Q: What does r2SCAN+rVV10 give for a freestanding (101)-oriented Hf$_{0.5}$Zr$_{0.5}$O$_2$ thin film 8 cation layers thick, cut from the ferroelectric orthorhombic Pca2_1 phase (polar axis along c, alternating Hf and Zr planes, 3 H$_2$O adsorbed per 37 Å² surface cell on each side) (remark: not checked against measurements; it may have no barrier to the lower form; only metastable)?
A: The mean bond length of H2O bound to 1 cation (at the polarization's negative face) is 2.31 Å and the mean Bader charge of H2O bound to 1 cation (at the polarization's negative face) is 0.01 e.

Q: What does HSE06 ΔSCF on r2SCAN geometries give for a Ga atom (with a share of the trapped electrons; neighbours O at 1.86, 1.88 and 1.97 Å; nearest metal In at 2.59 Å; 2.98 Å from the defect) at an O vacancy holding one H (charge -1; as H on metal; the missing O was bonded to 2 In and 1 Ga; nearest metals In at 2.0 Å, In at 2.3 Å, Ga at 2.4 Å, Ga at 3.0 Å and Zn at 3.5 Å) in a-InGaZnO (In:Ga:Zn = 3:1:2) (remark: not checked against measurements; a learned potential made the glass; metals trap two of the electrons, and in HSE06 such forms are almost never as stable as charge +1; without the cell's charged background, about 0.2 eV higher per unit of positive charge)?
A: The core-level Ga 2p binding-energy shift (relative to its element's mean in the defect-free film) is -0.38 eV.

Task: estimate the rev-vdW-DF2 result for scission of AlHF* into AlF* and H* on γ-TiAl(110) terminated by Al (remark: this method missed its lab check; no saddle was found on the path).
Answer: energy of the proposed path's top above the adsorbed reactant 0.18 eV

Q: What does harmonic transition-state theory on r2SCAN+rVV10//rev-vdW-DF2 give for the reaction SiH3OC(CH3)(CHC(CH3)(O))* → SiH2OC(CH3)(CHC(CH3)(O))* + H* on Mo(321) (remark: the same calculation in rev-vdW-DF2 missed its lab check on barriers; a lower, chelated state may have been missed; it probably has a faster way to split)?
A: The log10 of the forward rate constant in s⁻¹ (200 °C) is 11.5, the log10 of the forward rate constant in s⁻¹ (300 °C) is 11.8 and the log10 of the forward rate constant in s⁻¹ (400 °C) is 11.9.

Task: estimate the transition-state theory on r2SCAN+rVV10 result for MoCl5 adsorbed on a full inhibitor layer of tris(dimethylamino)(methyl)silane (bound by SiMe(NMe2)3 + H* → SiC5H15N2* + C2H7N; 1.4 per nm²), less one molecule per cell, on a-SiO$_2$ (4.1 OH/nm²) (lateral cell area: 1.45 nm²) (remark: not checked against measurements; one patch of a glass that a learned potential made; the slab has a lower form; with estimated vibrations).
Answer: Arrhenius activation energy of molecular desorption (400 °C) 1.28 eV, log10 of the prefactor of molecular desorption in s⁻¹ (400 °C) 18.3, log10 of the rate constant of molecular desorption in s⁻¹ (250 °C) 6.0, log10 of the rate constant of molecular desorption in s⁻¹ (400 °C) 8.8 and log10 of the rate constant of molecular desorption in s⁻¹ (550 °C) 10.5

Task: estimate the one-shot HSE06 on r2SCAN+rVV10 orbitals and geometries result for a free-standing (210) slab of antipolar orthorhombic (Pbca) ZrO$_2$ with 5 cation layers (indexed with a = 10.1 Å, b = 5.3 Å, c = 5.1 Å, no adsorbates) (remark: not checked against measurements).
Answer: surface energy (mean of both faces) 1.61 J/m2, energy relative to the bulk monoclinic (P21/c) phase 801.3 meV per cation and energy of the crystal that it was cut from relative to the bulk monoclinic (P21/c) phase 54.5 meV per cation

Q: What does r2SCAN+rVV10 give for an O vacancy near the interface of amorphous SiO2 on amorphous InGaZnO4 (model 2) (6.4 Å into the amorphous InGaZnO4 from interface 2, total charge 0, reaction: the O vacancy + H2 → 2 H on its cations) (remark: one path at one site in one model; not checked against measurements)?
A: The energy of the transition state relative to the neutral site alone and H2 in the gas is 1.56 eV and the energy of the final state relative to the neutral site alone and H2 in the gas is 0.35 eV.

Task: estimate the PBEsol on HSE06 geometries result for carbon at an interstitial site (C$_\text{i}$) in monoclinic HfO$_2$ (#14) (charge -1, spin 1/2, about C1 symmetry, nucleus: O with 4 Hf at 2.15 to 2.27 Å, 2.68 Å from the atom with the most spin) (remark: this charge is never the stable one).
Answer: isotropic ¹⁷O hyperfine coupling a -22.9 MHz, axial ¹⁷O hyperfine coupling b (A∥ = a + 2b) -7.33 MHz, quadrupole coupling eQVzz/h of ¹⁷O 0.74 MHz and net spin on the atom (in its Voronoi cell) 0.053 electrons

Task: estimate the transition-state theory with Eckart tunneling on ωB97M-V//ωB97X-D3(BJ) result for the gas-phase protolysis Rh(C2H4)2(acac) + HCOOH → Rh(C2H4)2(HCOO) + Hacac (Hacac: acetylacetone (enol), acac: acetylacetonate) (remark: this method missed its lab check on rates).
Answer: log10 of the reaction probability per collision (100 °C, high-pressure limit) -5.1, log10 of the reaction probability per collision (200 °C, high-pressure limit) -4.9, log10 of the reaction probability per collision (300 °C, high-pressure limit) -4.9 and log10 of the reaction probability per collision (400 °C, high-pressure limit) -5.0

Q: What does DD-PBE0 on r2SCAN geometries give for an extra Mo atom in organosilicate glass (SiCOH) with one methyl group to three Si (charge 0, mean over cells' lowest sites) (remark: not checked against measurements; the glass is a bond-switching model)?
A: The solution energy (against a free Mo atom) is -0.30 eV.

Task: estimate the ωB97X-D3(BJ) result for gaseous Ti(OiPr)2⁺ (doublet, cation of: diisopropoxotitanium).
Answer: zero-point energy 5.381 eV

Q: What does LAK on r2SCAN geometries give for an O atom (bonded to 3 In and 1 Ga at 1.86 to 2.40 Å) in a-InGaZnO (In:Ga:Zn = 4:2:3) (non-defective cell, melt-quench realization 2) (remark: such values missed their lab check; a learned potential made the glass)?
A: The quadrupole coupling C_Q of ¹⁷O is 2.64 MHz.